HSE run on InGaZnO₄ in P2/m, No. 10, Sn(In)–Va(In) complex, with its cations ordered, in its lowest form at each charge (remark: the supercell may bias an open shell's anisotropy; not checked against measurements) finished: dE_f/dε_∥ ((001) biaxial strain, tension positive, charge state -1, EF = E_VBM) = 54 meV/%, ∂E_form/∂ε for [100] uniaxial loading with free lateral relaxation, tensile strain positive, charge -1, Fermi energy at the VBM = 27 meV/%